Simulation summary

With r2SCAN, we obtain for TaPt4Ni4 (I4/mmm) (remark: doubtful: it includes the strain energy of another functional's geometry) a formation energy of -0.3 eV per atom. Calculations on Pb2Cd2SSe3 (P3m1) with PBEsol yield a formation energy of -0.4 eV per atom. Calculations on In3CuP2Te2 (P-4m2, #115) with PET-MAD-S 1.6+D3(BJ) (machine-learned potential) yield a formation energy of -0.3 eV per atom. Calculations on Ga2S2ClI (Pmm2, #25) with LDA (remark: doubtful: it includes the strain energy of another functional's geometry) yield a formation energy of -0.8 eV per atom. With PBEsol, we obtain for Pb3SSeTe (Imm2, #44) a formation energy of -0.5 eV per atom. Calculations on VSi4C4Sn (Cm, #8) with SevenNet-0 (machine-learned potential) yield a formation energy of 0.1 eV per atom. Calculations on intermetallic ZrRh2Cu (I4/mmm, #139) with RPA@r2SCAN yield a formation energy of -0.6 eV per atom. Calculations on KTlPb2Br6 (potassium thallium lead bromide) (R3, #146) with HSE06 yield a formation energy of -1.2 eV per atom.